First-principles data

Calculations on a La dopant on a Zr site (La_Zr) in HfZr2TiO8 [P-42m] (on 1 of 4 sublattice sites) with PBE yield a total spin magnetic moment of the cell of 1 μB and a maximum spin magnetic moment on a single atom of 0.080 μB.